Calculated properties

[HSE06] ZrNi₅Zn₇ [C2], neutral missing Zn atom (V(Zn)) (next to 5 Ni, 8 Zn and 1 Zr), 26-atom supercell: electronic DOS in a window of about ±0.4 eV centered on the Fermi energy = 0.404 states/eV per atom